Simulation summary

Crystal & Symmetry & Method & Magnetisation [T] \\
\hline
monoclinic B$_{2}$CuO$_{6}$Pb$_{2}$ & P2$_{1}$/c & r²SCAN+U & 0.083 \\
monoclinic CrNa$_{3}$Np$_{2}$S$_{6}$ & C2/m & DFT (r2SCAN) & 0.48 \\